First-principles data

With r2SCAN, we obtain for an aluminum-for-silicon substitution in C11b WSi2 (sublattice concentration 1/18) (remark: doubtful) a near-Fermi-level density of states (DOS, window half-width ≈ 0.4 eV) of 0.154 states/eV per atom.
Calculations on a neutral missing nickel atom (site 1 of 2) in Ti6Ni7Ga16 (space group Fm-3m) (supercell size: 29 atoms) with LDA yield a near-Fermi-level density of states (DOS, window half-width ≈ 0.4 eV) of 0.508 states/eV per atom.
Calculations on a neutral missing zinc atom in Pt2AgZn (space group Pmmm) (in-plane biaxial strain of +1%, (100)-oriented ({100} in the tetragonal setting), supercell size 32 atoms) with r2SCAN yield a near-Fermi-level density of states (DOS, window half-width ≈ 0.4 eV) of 0.402 states/eV per atom.
With PBEsol, we obtain for NbRuAl2 (space group I-4m2) a near-Fermi-level density of states (DOS, window half-width ≈ 0.4 eV) of 0.528 states/eV per atom.
With r2SCAN, we obtain for a neutral missing silicon atom (next to 4 Nb and 2 Pt) in NbPt2Si3 (space group Pmc21) (supercell size: 24 atoms) a near-Fermi-level density of states (DOS, window half-width ≈ 0.4 eV) of 0.409 states/eV per atom.
With GFN1-xTB (tight binding), we obtain for NbWMo2S8 (space group Pmm2) a near-Fermi-level density of states (DOS, window half-width ≈ 0.4 eV) of 0.288 states/eV per atom.
Calculations on a germanium-for-zirconium substitution in K2ZrWO6 (space group P4/mmm) (sublattice concentration 1/4) with PBE (remark: doubtful) yield a near-Fermi-level density of states (DOS, window half-width ≈ 0.4 eV) of 0.077 states/eV per atom.
Calculations on a neutral ruthenium-on-tungsten antisite in WMoRu6 (space group Amm2) (biaxially strained by -4.5% in the (11-20) plane, cell of 32 atoms) with PBE yield a near-Fermi-level density of states (DOS, window half-width ≈ 0.4 eV) of 0.880 states/eV per atom.
With TPSS, we obtain for a tin-for-aluminum substitution (next to 8 Al and 4 Ti) in TiGaAl (space group I-4m2) (sublattice concentration 1/8) a near-Fermi-level density of states (DOS, window half-width ≈ 0.4 eV) of 0.475 states/eV per atom.
Calculations on a two-dimensional crystal of SnGeTeSe3 with PBE yield a near-Fermi-level density of states (DOS, window half-width ≈ 0.4 eV) of 0.342 states/eV per atom.
With r2SCAN, we obtain for a neutral antimony-on-indium antisite in InSbTe3 (space group P-1) (supercell size: 30 atoms) a near-Fermi-level density of states (DOS, window half-width ≈ 0.4 eV) of 0.297 states/eV per atom.
Calculations on C substituting for N in BaN2 (space group C2/c) (1 in 16) with r2SCAN yield a near-Fermi-level density of states (DOS, window half-width ≈ 0.4 eV) of 0.490 states/eV per atom.
With PBEsol, we obtain for a neutral missing tungsten atom in TaWN2 (space group P3m1) (biaxially strained by -1.2% in the (0001) plane, cell of 36 atoms) a near-Fermi-level density of states (DOS, window half-width ≈ 0.4 eV) of 0.224 states/eV per atom.
Calculations on Ti substituting for Zr (site 2 of 2) in HfZrH4 (space group Imma) (1 in 4) with r2SCAN yield a near-Fermi-level density of states (DOS, window half-width ≈ 0.4 eV) of 0.230 states/eV per atom.
Calculations on SrAl2Si2 (space group P-3m1) with PBEsol+D3(BJ) yield a near-Fermi-level density of states (DOS, window half-width ≈ 0.4 eV) of 0.156 states/eV per atom.
With PBEsol, we obtain for a neutral missing yttrium atom (10-fold site) in Y2Pt2SiTe (space group R3m) (supercell size: 24 atoms) a near-Fermi-level density of states (DOS, window half-width ≈ 0.4 eV) of 0.320 states/eV per atom.